Computed values

diffusion of the Mo self-interstitial along the coincidence interface of tetragonal MoSi2(110) with bcc Ta(110), matched at 3:7 surface cells, rotated by 24.7°, Ta strained by 1.4% and -3.1% by r²SCAN (remark: this method missed its lab check; an idealized interface; metastable, as the host can rebuild around the defect; the defect's lowest form includes an antisite, and might come apart; may depend on the cell's width) -> migration barrier in the easiest direction minus the bulk's, plus the segregation energy -3.28 eV